DFT results

Within r2SCAN+SOC, orthorhombic Y4BSeS2 (Cmmm) is found to have a volume of 21.6 Å^3/atom.
Within LDA, Ca incorporated on the Sn sublattice (CaSn) in NiAs-type IrSn (P63/mmc) (x_Ca = 6.25%) is found to have an average DOS within approximately ±0.4 eV of the Fermi level of 0.453 states/eV per atom.
Within PET-OMAD-S (machine-learned potential), monoclinic Ba4AuAg2 (C2/m) (remark: without LO-TO splitting) is found to have a highest Γ-point phonon frequency of 101 cm-1.
tetragonal Pt2PdCu3 (P4/mmm) was studied in r2SCAN, where its average DOS within approximately ±0.4 eV of the Fermi level equals 0.957 states/eV per atom.
Within PBEsol, trigonal ordered Rb0.5K2.5P (11-20) (P3m1) (5.7 Å thick film) (remark: doubtful: the gap is so narrow that the bands may be crossed or inverted) is found to have a calculated bandgap energy of 0.08 eV.
Within r2SCAN, Li substituting for Ga in LaRu2Ga2B (P4/mmm) (1 in 8) is found to have an average DOS within approximately ±0.4 eV of the Fermi level of 0.381 states/eV per atom.
Within MN15-L, Sc2In3AlN6 (P31m) (remark: doubtful) is found to have an Im(ñ) at 589 nm of 0.198.
Within PET-OMat-S (machine-learned potential), Mo incorporated on the Nb sublattice (MoNb) in beta-W-type Nb3In (on 1 of 24 sublattice sites) is found to have a substitutional energy of 0.13 eV.